Simulation summary

| formula | symmetry | case | method | remark | result |
|---|---|---|---|---|---|
| silver interstitial in methylated silica glass (SiCOH) with two methyls per three silicon atoms | - | charge state -1, averaged over the lowest-energy site in each cell | r²SCAN | the glass is a bond-switching model | QTAIM charge of Ag 0.11 e; total spin moment M$_{tot}$ 0.0 μB |
| bare Ag(111) slab | - | surface Ag atom (bonded to 9 Ag, and to Zn of the adsorbate; level with the adsorbate-free surface's top heavy atom; one of 3 alike) beside the adsorbed product of the step ZnEt2 → ZnEt* + Et*, surface concentration Γ = 0.87 nm⁻² | r²SCAN on r²SCAN+rVV10 geometries | the product may have lower forms | Bader charge on Ag in the ground state -0.08 e; atoms-in-molecules (AIM) charge on Ag with the core vacancy present and its charge counted 0.33 e; initial-state ΔBE(Ag 3d5/2) range across like atoms (max − min) 0.07 eV |
| molybdenum monocarbide | No. 187 | silver diffusion by exchange with a vacancy, on the C sublattice, in a pair with one C vacancy | r²SCAN | - | Bader charge on Ag in the most stable configuration -0.32 e; μ(Ag) in the lowest-energy state 0 μB; ground-state relaxation volume 12.8 Å^3; d$_{min}$(Ag-Mo) in the lowest-energy configuration 2.39 Å; d$_{min}$(Ag-C) in the lowest-energy configuration 2.45 Å |
| an extra Ag atom in amorphous Ru46W28N26 | - | relaxed from the largest voids, mean over sites | r²SCAN | a learned potential made the glass | QTAIM charge of Ag at the saddle point of the hop with the smallest migration barrier 0.06 e; volume enclosed by the zero-flux surfaces around Ag at the lowest-barrier hop's saddle point 16.2 Å^3; m_Ag at the transition state (TS) of the lowest-barrier hop 0 μB; shortest interatomic distance to Ag at the saddle point of the minimum-barrier jump 2.29 Å |
| interstitial Ag in amorphous InGaZnO$_4$ | - | defect charge +2, ensemble average over cells | r²SCAN | a learned potential made the glass | Bader charge of Ag at the transition state of migration 0.77 e; M$_{tot}$ (migration transition state) 1 μB; distance from Ag to its nearest atom at the transition state of migration 2.08 Å; deformation energy of the glass at the diffusion transition state 2.86 eV |
| interstitial Ag in amorphous Si$_4$O$_5$N$_2$ | - | charge state -1, averaged over the lowest-energy site in each cell | r²SCAN | a learned potential made the glass | QTAIM charge of Ag 0.25 e; total spin moment M$_{tot}$ 0.0 μB |
| zirconium carbide | No. 225 | silver atom occupying a zirconium lattice site (Ag$_{Zr}$) | r²SCAN | - | q$_{Bader}$(Ag) 0.46 e; magnetic moment on the Ag atom 0 μB; relaxation volume -0.4 Å^3; minimum Ag-C distance 2.43 Å |